According to r²SCAN, the La₄Cu₂Te₃(112) surface [C2/m] has a work function φ of 3.09 eV. At the r²SCAN level, the FeNi₂Ir₂(011̄5) surface [R3̄m] shows a work function φ of 5.19 eV. At the r²SCAN level, the Sc₃Rh₅B₂(201) surface [P4/mbm] shows a work function φ of 3.74 eV. According to r2SCAN+rVV10, the Bi₃OTe₃(101̄1) surface [P6₃/m] has a work function φ of 3.86 eV. At the r²SCAN level, the NiCu₆Ge(111) surface [P4/mmm] (non-spin-polarized) shows a work function φ of 4.55 eV. According to r²SCAN, the (210) surface of Ca3SbO [Pm-3m] has a work function φ of 2.99 eV. According to r²SCAN, the Sc₃GeN₂(101̄2) surface [P6₃/mmc] has a work function φ of 3.15 eV. At the GGA-PBEsol level, the Y₂GaSn(201̄) surface [P2₁/m] shows a work function φ of 3.41 eV. According to r2SCAN+rVV10, the (107) surface of Lu4Pd3 [I4/mmm] has a work function φ of 3.47 eV. According to r²SCAN, the Zr₂AgH₃(001) surface [P4/nmm] has a work function φ of 3.95 eV. According to r²SCAN, the Hf₂GaGe(110) surface [Pmma] has a work function φ of 4.37 eV. According to r²SCAN, the YHf₂ZrN₄(011̄8) surface [R3̄m] has a work function φ of 1.85 eV. According to r²SCAN, the Zr₆Al₂N(111) surface [Fm3̄m] has a work function φ of 4.02 eV. At the r²SCAN level, the Ti₉O₂N₈(711̄) surface [C2/m] shows a work function φ of 2.96 eV. According to r²SCAN, the (11-20) surface of Zr3FeAl5 [P-3m1] has a work function φ of 4.25 eV. At the r2SCAN+rVV10 level, the Ba₂Ga(112) surface [Pnma] shows a work function φ of 2.67 eV. At the r²SCAN level, the (001) surface of ZrW3Zn [P4/nmm] shows a work function φ of 3.94 eV. At the r²SCAN level, the Sc₂GaSi₂(210) surface [P4/mbm] shows a work function φ of 4.29 eV. At the r²SCAN level, the Ba₂HfTaO₆(111) surface [Fm3̄m] shows a work function φ of 3.31 eV. According to r²SCAN, the Ta₂FeRu₃Al₂(112) surface [P4̄m2] (non-spin-polarized) has a work function φ of 4.61 eV. According to r2SCAN+rVV10, the (100) surface of Rh2PdGa4 [P4/mmm] (another cut) has a work function φ of 4.79 eV. According to r²SCAN, the (10-10) surface of MgBe6N4 [P-3m1] has a work function φ of 1.78 eV. According to r²SCAN, the (102) surface of ThOs2P2 [P4/nmm] has a work function φ of 4.22 eV. At the r²SCAN level, the Ta₂WC₃(101) surface [Pnma] shows a work function φ of 4.73 eV.